## gas-phase ion-pair formation e⁻ + tBu-dad → (CH3)3CNCHCHNC(CH2)(CH3)2⁺ (rearranged) + H⁻ + e⁻, parent molecule: 1,4-di-tert-butyl-1,4-diazabutadiene
PBE0-D3(BJ)//ωB97X-D3(BJ) results
remark: not checked against measurements
reaction threshold energy from thermochemistry at 0 K: 8.10 eV